Calculated properties

When Fe2V [I4/mmm] is calculated with SevenNet-0 (machine-learned potential), the Voigt–Reuss–Hill shear modulus is 48.66 GPa, the isotropic Young's modulus in the Voigt–Reuss–Hill (VRH) scheme is 135.5 GPa, the C11 is 218.7 GPa, the C12 is 186.3 GPa, the C13 is 209.4 GPa and the C33 is 291.4 GPa.